DFT results

| crystal | case | theory | remark | result |
|---|---|---|---|---|
| bare Ru(0001) | ordered monolayer of the alcohol C8H18O (R-OH → RO* + ½ H2, R = octyl) | optB88-vdW on rev-vdW-DF2 geometries | this kind of calculation missed its lab check | grafting density σ with minimum energy per molecule (σ = 3.97, 4.54 or 5.29) 4.54 molecules/nm² |
| uncoated TiN(100) substrate | ordered monolayer of the phosphonic acid C4H11O3P (R-PO(OH)2 → RPO3* + H2, R = butyl) | optB88-vdW on rev-vdW-DF2 geometries | this kind of calculation missed its lab check | grafting density σ with minimum energy per molecule (σ = 3.2, 3.74 or 4.48) 3.20 molecules/nm² |
| pristine (001) facet of monoclinic-phase WO3 | ordered monolayer of the carboxylic acid C11H5F17O2 (R-COOH → RCOO* + H*, R = 1H,1H,2H,2H-perfluorodecyl, H* on a surface anion) | BEEF-vdW on rev-vdW-DF2 geometries | this kind of calculation missed its lab check; at one density or more, protons moved, so the layer isn't quite the equation's product | grafting density that minimizes the energy per molecule (candidates 1.84 and 3.69) 3.69 molecules/nm² |
| bare Cu(111) | ordered monolayer of the thiol C12H26S (R-SH → RS* + ½ H2, R = dodecyl) | r²SCAN+rVV10 on rev-vdW-DF2 geometries | this kind of calculation missed its lab check; without the metal adatoms that real thiolates bind | grafting density σ with minimum energy per molecule (σ = 3.64, 4.55 or 5.21) 3.64 molecules/nm² |
| pristine α-Al2O3(0001) | ordered monolayer of the thiol C12H26S (R-SH → RS* + H*, R = dodecyl, H* on a surface anion) | BEEF-vdW on rev-vdW-DF2 geometries | this kind of calculation missed its lab check | grafting density σ with minimum energy per molecule (σ = 2.56, 3.41 or 5.11) 2.56 molecules/nm² |
| pristine (001) facet of monoclinic-phase HfO2 | ordered monolayer of the phosphonic acid C8H19O3P (R-PO(OH)2 → RPO3H* + H*, R = octyl, H* on a surface anion) | BEEF-vdW on rev-vdW-DF2 geometries | this kind of calculation missed its lab check; at one density or more, protons moved, so the layer isn't quite the equation's product; at one density or more, includes a rearrangement of the surface | grafting density that minimizes the energy per molecule (candidates 2.53 and 3.79) 2.53 molecules/nm² |
| bare W(110) substrate | ordered monolayer of the thiol C4H10S (R-SH → RS* + ½ H2, R = butyl) | rev-vdW-DF2 | this kind of calculation missed its lab check | grafting density σ with minimum energy per molecule (σ = 3.54, 4.04 or 4.72) 3.54 molecules/nm² |
| bare Mo(110) substrate | ordered monolayer of the phosphonic acid C12H24F3O3P (R-PO(OH)2 → RPO3H* + ½ H2, R = 12,12,12-trifluorododecyl) | optB88-vdW on rev-vdW-DF2 geometries | this kind of calculation missed its lab check | grafting density σ with minimum energy per molecule (σ = 3.58, 4.09 or 4.77) 4.77 molecules/nm² |
| α-quartz SiO2(0001) slab with a geminal hydroxyl coverage of 9.7 OH/nm² | ordered monolayer of the silanetriol C6H8O3Si (O-H* + R-Si(OH)3 → O-Si(OH)2R* + H2O, R = phenyl) | BEEF-vdW on rev-vdW-DF2 geometries | this kind of calculation missed its lab check; the silanes aren't cross-linked; at one density or more, includes a rearrangement of the surface | grafting density that minimizes the energy per molecule (candidates 3.25 and 4.87) 3.25 molecules/nm² |
| adsorbate-free anatase TiO2(101) | ordered monolayer of the carboxylic acid C9H18O2 (R-COOH → RCOO* + H*, R = octyl, H* on a surface anion) | rev-vdW-DF2 | this kind of calculation missed its lab check; at one density or more, protons moved, so the layer isn't quite the equation's product | grafting density σ with minimum energy per molecule (σ = 2.58, 3.45 or 5.17) 2.58 molecules/nm² |
| uncoated Cu2O(111) substrate | ordered monolayer of the alcohol C18H38O (R-OH → RO* + H*, R = octadecyl, H* on a surface anion) | optB88-vdW on rev-vdW-DF2 geometries | this kind of calculation missed its lab check; a non-stoichiometric surface may be more stable; at one density or more, not every molecule is bonded to the surface; at one density or more, protons moved, so the layer isn't quite the equation's product; at one density or more, includes a rearrangement of the surface | grafting density that minimizes the energy per molecule (candidates 3.23 and 4.84) 3.23 molecules/nm² |
| bare Co(0001) substrate | ordered monolayer of the sulfonic acid C4H10O3S (R-SO3H → RSO3* + ½ H2, R = butyl) | optB88-vdW on rev-vdW-DF2 geometries | this kind of calculation missed its lab check | grafting density σ with minimum energy per molecule (σ = 3.17, 3.81 or 4.76) 4.76 molecules/nm² |